Simulation summary

Calculations on La2GaTe (space group Cmcm, no. 63) with LDA yield an atomic volume of 29.7 Å3/atom. Calculations on Mg3BAsO3 (space group P6_3/mmc, no. 194) with PBEsol yield a harmonic average of the effective mass of holes over crystal directions of 0.194 m₀. Calculations on Ni5SbTe2 (space group I4/mmm) (at 2 GPa) with rVV10 yield an electronic DOS in a window of about ±0.2 eV centered on the Fermi energy of 0.775 states/eV per atom. With PBEsol, we obtain for BaLaCuS2Se (space group Cmcm, no. 63) a formation energy of -1.72 eV/atom.